DFT results

1. Hf₃Ni₄As₄ (space group P1, #1): PBEsol density of states N(E) averaged over approximately EF ± 0.4 eV 0.359 states/eV per atom
2. Ti₂Cu₃NiAl₂ (space group Pn3̄m, #224): PBEsol density of states N(E) averaged over approximately EF ± 0.4 eV 0.437 states/eV per atom
3. Y₄GaN₃ (space group P6₃/mmc, #194), neutral point defect Va_Y (6-fold site), 48-atom simulation cell: HISS (remark: doubtful) density of states N(E) averaged over approximately EF ± 0.4 eV 0.131 states/eV per atom
4. Ba5NbN4F2 (space group Amm2), C substituting for N (4-fold site), 1 in 16: PBEsol density of states N(E) averaged over approximately EF ± 0.4 eV 0.211 states/eV per atom
5. Ta₂W₂Ru (space group I4/mmm, #139), neutral point defect Va_Ru, 25-atom simulation cell: LDA density of states N(E) averaged over approximately EF ± 0.4 eV 0.595 states/eV per atom
6. Sr₃Ag₉In₂ (space group C2/m, #12), point defect La_Sr (18-fold site), 1/6 substitution: PBEsol density of states N(E) averaged over approximately EF ± 0.4 eV 0.450 states/eV per atom
7. CsCl-type cobalt monosilicide, point defect Zn_Co, 1/16 substitution: LDA density of states N(E) averaged over approximately EF ± 0.4 eV 0.795 states/eV per atom, total magnetization of the cell 0.001 μ_B, largest local magnetic moment (spin contribution) 0.000 μ_B, spin polarization near EF -5.33 %
8. Ti₂Ga (space group Cmcm, #63), point defect Mo_Ti (next to 4 Ga and 8 Ti), 1/24 substitution: PBEsol density of states N(E) averaged over approximately EF ± 0.4 eV 1.014 states/eV per atom
9. Y₃Ag₂PdSi₂Ge (space group Amm2, #38): MS-B86bl density of states N(E) averaged over approximately EF ± 0.4 eV 0.373 states/eV per atom
10. Ru₁₀Pd₂Ga₁₁Pb (space group P1, #1): HSE06 density of states N(E) averaged over approximately EF ± 0.4 eV 0.279 states/eV per atom
11. CaHfNi₂ (space group P4/mmm, #123): r2SCAN density of states N(E) averaged over approximately EF ± 0.4 eV 0.611 states/eV per atom
12. Ca3GaO (space group Pm-3m): PBEsol density of states N(E) averaged over approximately EF ± 0.4 eV 0.566 states/eV per atom
13. Ba3Pt4Sn4 (space group I-42m), Ca substituting for Ba, 1 in 9: HISS density of states N(E) averaged over approximately EF ± 0.4 eV 0.495 states/eV per atom
14. AgCu₄Bi (space group F4̄3m, #216): PBEsol (remark: doubtful) density of states N(E) averaged over approximately EF ± 0.4 eV 0.241 states/eV per atom
15. MgAl₂₃N₁₆As₈ (space group P3m1, #156): PBEsol density of states N(E) averaged over approximately EF ± 0.4 eV 0.119 states/eV per atom
16. D019 Mn₃Ga (space group P6₃/mmc, #194): PBEsol (remark: not the ground state) density of states N(E) averaged over approximately EF ± 0.4 eV 1.365 states/eV per atom, spin polarization near EF 47.71 %, largest local magnetic moment (spin contribution) 1.034 μ_B [expt.: ordered moment = 2.4 μB (D0_19, for Mn)]